| Compound | Case | Theory | Remark | Hf 4f7/2 binding energy (referenced to the vacuum level of the adsorbate-free surface, calibrated to one measured line) [eV] |
|---|---|---|---|---|
| hydroxylated monoclinic HfO2(-111), with 2.3 terminal OH and 2.3 bridging OH per nm² | surface Hf atom (bonded to 6 O, and to O of the adsorbate; 1.6 Å below the adsorbate-free surface's top heavy atom; one of 3 alike) beside intact adsorbed Co(CO)3(NO), coverage 0.76 per nm² | r2SCAN ΔSCF on r2SCAN+rVV10 geometries | its lab check passed, but had no case like this; its calibration, in a metal, may not carry over; a bond of the surface opens; less sure for a transition metal in a compound | 21.50 |